Calculated properties

Al2SiO5 (C2/m)
functional: r2SCAN
mass per unit volume: 3.78 g/cc
E_hull (compound itself excluded from the hull): 181 meV per atom
cohesive energy Ec: 6.28 eV per atom
expt.: Al2SiO5 (andalusite, Pnnm): density 3.2 g/cm³

MgNiAs (Pnma), (100) surface, no spin
functional: r2SCAN
work function Φ: 3.07 eV

Sr2MoOS3 (Immm)
functional: r2SCAN
total magnetic moment per atom: 0.00 μB per atom

La2AuGe2 (I4_1/amd)
functional: r2SCAN
largest atomic magnetic moment: 0.06 Bohr magnetons
μ_0M_s: 0.00 T
abs(P(EF)): 3 %
lowest energy among non-FM spin configurations, referenced to FM: 6.3 meV per magnetic atom

RbNaZn2Se3 (C2/m), without spin polarization
functional: r2SCAN
mass per unit volume: 4.15 g/cc
cohesive energy Ec: 2.81 eV per atom

antimony tetroxide (SbO2) (P-6m2)
functional: G₀W₀@r2SCAN (with r2SCAN's spin-orbit coupling added)
computed Eg^dir (G0W0+SOC): 3.56 eV
computed Eg,dir − Eg (G0W0+SOC): 0.51 eV

TlFeO(CO3) (Pca2_1)
functional: HSE06
computed direct band gap: 3.28 eV
mass per unit volume: 5.31 g/cc

Zr2TiO6 (C2/c), (1 1 1)-oriented surface
functional: r2SCAN
γ_surf: 0.80 J/m²